Calculated properties

compound & system & method & remark & result \\
\hline
amorphous InGaZnO$_4$ (a-InGaZnO$_4$) & Zn atom (bonded to 5 O; 3.16 Å from the defect) at interstitial H (charge -1; as H on metal; nearest metals Zn at 1.7 Å, Ga at 1.8 Å, Zn at 2.7 Å, Ga at 2.9 Å and Zn at 3.0 Å) & r2SCAN & such values missed their lab check; a learned potential made the glass; usually not the lowest form at this charge & C_Q(⁶⁷Zn) 27.0 MHz; electric-field-gradient (EFG) asymmetry η 0.24 \\
amorphous In-Ga-Zn oxide (In:Ga:Zn = 2:1:2) & Zn atom (bonded to 4 O; 3.02 Å from the defect) at an O vacancy holding two H (charge 0; as two H on metals; the missing O was bonded to 2 In and 2 Zn; nearest metals In at 2.2 Å, In at 2.2 Å, Zn at 2.6 Å, Zn at 3.1 Å and In at 3.7 Å) & LAK on r²SCAN geometries & such values missed their lab check; a learned potential made the glass & C_Q(⁶⁷Zn) -22.6 MHz \\
amorphous In-Ga-Zn-O (In:Ga:Zn = 1:1:4) & Zn atom (neighbours O at 1.88, 1.89 and 1.97 Å; nearest metal Zn at 2.95 Å; 2.38 Å from the defect) at an O vacancy (charge +2; the missing O was bonded to 1 In and 3 Zn; nearest metals In at 2.0 Å, Zn at 2.4 Å, Zn at 2.4 Å, Zn at 2.5 Å and Zn at 3.1 Å) & r2SCAN & such values missed their lab check; a learned potential made the glass & C_Q(⁶⁷Zn) 48.2 MHz; electric-field-gradient (EFG) asymmetry η 0.59 \\
amorphous In-Ga-Zn-O (In:Ga:Zn = 3:1:2) & Zn atom (bonded to 4 O at 1.98 to 2.09 Å), sample 1, generated by quenching, no defect introduced & r²SCAN with semicore states & such values missed their lab check; a learned potential made the glass & C_Q(⁶⁷Zn) 26.2 MHz \\